the MnP-type nickel monosilicide (100) surface (space group Pnma, no. 62) (10.3 Å film) was studied in PBEsol, where its density of states within about 0.2 eV of the Fermi level equals 0.414 states/eV per atom.